Simulation summary

Compound; Symmetry; Case; Method; Substitution energy [eV]
Sc3InGa2N6; Cm; Hg substituting for In, 1 in 4; MACE-MPA-0 (machine-learned potential); 2.1
In3Ga2AlN6; P3m1; indium-site cadmium (Cd_In) (site 3 of 3), 1 in 9; PBEsol; 2.2